First-principles data

G₀W₀@r²SCAN gives hexagonal LaNi₃Ge₂ (No. 194) a lifetime of electrons at 2 eV by G0W0 of 10.5 fs, an inelastic mean free path of electrons at 2 eV by G0W0 of 2.0 nm, an inelastic mean free path of electrons at 5 eV by G0W0 of 0.6 nm, a lifetime of holes at 2 eV by G0W0 of 3.3 fs and an inelastic mean free path of holes at 2 eV by G0W0 of 0.35 nm.